Computed values

Within DFT (PBE), CdI2-type PtSe₂ is found to have a density of states N(E) averaged over approximately E_F ± 0.2 eV of 0.236 states/eV per atom and an average v_F of 4.684 10⁵ m/s.

Within DFT (PBEsol), the trigonal Cu₂Al₃ (0001) surface [P-3m1] (10.1 Å thick film) (remark: doubtful: it includes the strain energy of another functional's geometry) is found to have a γ_surf of 1.39 J/m^2.

monoclinic Hf₆Al₂CN [C2/m] was studied in PET-OMAD-S (machine-learned potential), where its cell volume per atom equals 16.7 Å^3/atom.

A 2D sheet of monoclinic Ga₆TeSe₃S₂ [Cm] (3L) was studied in HSE06@PBE (remark: doubtful), where its electron affinity (EA) equals 4.26 eV.

A 2D sheet of monoclinic TaMoSe₄ [Cm] (1 layer thick) was studied in DFT (r2SCAN) (remark: doubtful: it includes the strain energy of another functional's geometry), where its E_form equals -0.80 eV per atom.

Within PBE+D4, a zinc-for-silver substitution (site 2 of 3) in orthorhombic Ag₃Sb [Pmm2] (-0.5% equibiaxial strain parallel to (001), Zn doping level 16.7%) is found to have a density of states N(E) averaged over approximately E_F ± 0.4 eV of 0.278 states/eV per atom.

orthorhombic Na₂LiN₃O₆ [Imm2] was studied in SevenNet-l3i5 (machine-learned potential), where its cell volume per atom equals 12.8 Å^3/atom.

Within vdW-DF-C09, the rhombohedral AuCu₄ (10-11) surface [R-3m] (6.9 Å thick film) is found to have a workfunction of 4.62 eV.

A chlorine-for-oxygen substitution (next to 1 Hf and 1 Ta) in tetragonal Ba₂HfTaO₆ [P4/mmm] (1 out of 18) was studied in DFT (PBE), where its energy of substitution equals 4.87 eV.

the trigonal Li₂ZnSi₃ (11-20) surface [P3m1] (4.1 Å thick film) was studied in DFT (PBE), where its electron affinity (EA) equals 3.64 eV.

A neutral nitrogen vacancy (site 5 of 6) in monoclinic ordered Ga₀.₅Al₀.₅N [Cm] (periodic cell with 36 atoms) was studied in DFT (PBE), where its total magnetic moment per cell equals 0.997 μ_B and its max. atomic spin moment m_s equals 0.172 μ_B.

Within DFT (PBE), orthorhombic ordered MoGe₀.₅Si₁.₅ [Amm2] (remark: doubtful: it includes the strain energy of another functional's geometry) is found to have an E_form of -0.38 eV per atom.